Calculated properties

| crystal | case | method | remark | short lattice constant of the pseudocubic cell [Å] | intermediate pseudocubic lattice parameter [Å] | largest of the three pseudocubic cell lengths [Å] |
|---|---|---|---|---|---|---|
| cerium-doped Hf₀.₅Zr₀.₅O₂, monoclinic P21/c polymorph, 6.25% cation-site doping | epitaxial constraint: polar phase (001), biaxial strain -3%, orientation of lowest energy for this phase, 1 SQS, Hf₁₅Zr₁₅Ce₂O₆₄ | r2SCAN meta-GGA | not checked against measurements | 4.926 | 5.127 | 5.472 |
| m-Hf₀.₅Zr₀.₅O₂ (P21/c) | epitaxial constraint: polar phase (011), biaxial strain +3%, orientation of lowest energy for this phase, 1 SQS, Hf₁₆Zr₁₆O₆₄ | DFT-LDA | not checked against measurements | 4.871 | 5.003 | 5.354 |
| polar o-ZrO₂ with 3.12% of the cations replaced by Ca and 1.56% of the O sites left vacant as compensation | epitaxial constraint: polar phase (001), biaxial strain 0%, orientation of lowest energy for this phase, 1 SQS, Zr₃₁CaO₆₃ | r2SCAN+rVV10 | not checked against measurements | 5.065 | 5.103 | 5.273 |
| Ti-alloyed polar Pca2₁ ZrO₂ with Ti on 6.25% of cation sites | epitaxial constraint: polar phase (111), biaxial strain -1%, orientation of lowest energy for this phase, 1 SQS, Zr₃₀Ti₂O₆₄ | r2SCAN meta-GGA | not checked against measurements | 5.031 | 5.064 | 5.259 |
| P21/c HfO₂ with 6.25% of the cations replaced by Er, charge-balanced by O vacancies at 1.56% site concentration | epitaxial constraint: polar phase (001), biaxial strain -2%, orientation of lowest energy for this phase, 1 SQS, Hf₃₀Er₂O₆₃ | r2SCAN+rVV10 | not checked against measurements | 4.931 | 5.139 | 5.362 |
| polar o-Hf₀.₅Zr₀.₅O₂ with 6.25% of the cations replaced by Ga and 1.56% of the O sites left vacant as compensation | epitaxial constraint: polar phase (001), biaxial strain +1%, orientation of lowest energy for this phase, 1 SQS, Hf₁₅Zr₁₅Ga₂O₆₃ | r2SCAN meta-GGA | not checked against measurements | 5.017 | 5.089 | 5.316 |
| tetragonal (P42/nmc) ZrO₂ co-doped with La on 6.25% and Al on 6.25% of the cation sites, with compensating vacancies on 3.12% of the O sites | relaxed lattice parameters and positions (zero stress), one Zr₂₈La₂Al₂O₆₂ SQS, no configurational averaging | r2SCAN+rVV10 | not checked against measurements; the tetragonal cell is distorted, and is tetragonal only on average | 5.114 | 5.121 | 5.177 |
| monoclinic (P21/c) ZrO2 with Ti on 25% of the cation sites | stress-free, one quasi-random Zr24Ti8O64 cell | r2SCAN meta-GGA | not checked against measurements | 5.078 | 5.131 | 5.306 |